α-cristobalite SiO2(101) with 4.9 single silanols per nm², band of the bend of OH bonded to Si (mixed with the rock of CH3 bonded to C; antisymmetric N-C stretch of CH2 bonded to C and N; the higher in wavenumber of 2 such; one mode per cell) at the reacting site after the step O-SiMe3* + SiH2(NEt2)2 → O-SiH2(NEt2)* + SiMe3(NEt2) (earlier: SiMe3(NMe2) binds at O-H and loses NMe2 as HNMe2), 1.6 nm² cell by r2SCAN+rVV10 (remark: such values missed their lab check in r2SCAN+rVV10; the product may have lower forms) → harmonic frequency 1078 1/cm
clean (110) surface of molybdenum, band of the rock of CH3 bonded to C (mixed with the wag of CH2 bonded to C and Zn; the 4th highest in wavenumber of 5 such; 2 modes per cell) at the reacting site after the step ZnEt2 → ZnEt* + Et*, simulation cell of 1.1 nm² by rev-vdW-DF2 (remark: such values missed their lab check in r2SCAN+rVV10; the product may have lower forms) → intensity-weighted band center in the harmonic approximation 914 1/cm
surface-hydroxylated α-Al₂O₃(0001) with bridge-bonded OH at an areal density of 15.3 nm⁻², band of the C-C stretch of CH bonded to two C and Hf (mixed with the bend of CH bonded to two C and Hf; C-C stretch of CH3 bonded to C; the highest in wavenumber of 4 such; one mode per cell) at the reacting site after the step O-H* + Hf(MeCp)2Me(OMe) → O-Hf(MeCp)2(OMe)* + CH4, simulation cell of 1.4 nm² by rev-vdW-DF2 (remark: such values missed their lab check in r2SCAN+rVV10; the product may have lower forms) → harmonic frequency 1489 1/cm
clean Si₀.₂₅Ge₀.₇₅(001)-2×1, band of the symmetric P-H stretch of PH2 bonded to Si (one mode per cell) at the reacting site after the step PH3(g) → PH2* + H* (at the two atoms of one dimer (bare Si and bare Si)), simulation cell of 2.5 nm² by r2SCAN+rVV10 (remark: the product may have lower forms) → harmonic frequency 2348 1/cm, anharmonic frequency (Morse estimate) 2255 1/cm, harmonic freq. (deuterated, H → D) 1684 1/cm
amorphous InGaZnO₄ with a surface OH density of 6.9 nm⁻², band of the C-H stretch of CH bonded to two C and O (one mode per cell) at the reacting site after the step O-AlMe(OiPr)* + H2O → O-Al(OH)(OiPr)* + CH4 (earlier: AlMe2(OiPr) monomer binds at O-H and loses Me as CH4), simulation cell of 1.2 nm² by r2SCAN+rVV10 (remark: such values missed their lab check in r2SCAN+rVV10; one small patch, and a learned potential made the glass; the product may have lower forms) → harmonic frequency 3028 1/cm, anharmonic frequency (Morse estimate) 2898 1/cm, harmonic freq. (deuterated, H → D) 2232 1/cm
clean (0001) surface of ruthenium, band of the Ru-F stretch of F bonded to Ru and W (2 modes per cell) at the reacting site after the step WF4* → WF3* + F* (earlier: WF6 dissociates at its bond to F, then the fragment gives F to the face), simulation cell of 1.0 nm² by r2SCAN+rVV10 (remark: such values missed their lab check in r2SCAN+rVV10; the product may have lower forms) → intensity-weighted band center in the harmonic approximation 329 1/cm
otherwise H-passivated (111) surface of Si, band of the symmetric Ge-H stretch of GeH3 bonded to Si (2 modes per cell) at the reacting site after the step Ge2H6(g) → GeH3* + GeH3* (at two neighbouring top atoms (bare Si and bare Si)), simulation cell of 1.2 nm² by PBEsol (remark: the product may have lower forms) → intensity-weighted band center in the harmonic approximation 2061 1/cm
zinc-blende InP (space group F-43m), O on P's site next to Si on In's site, charge 0, Cs symmetry, local vibrational mode: the highest of 8, mainly a stretch of Si-O by RPBE at r2SCAN's lattice → harmonic frequency calculated in the 64-atom host supercell with one k-point 827 1/cm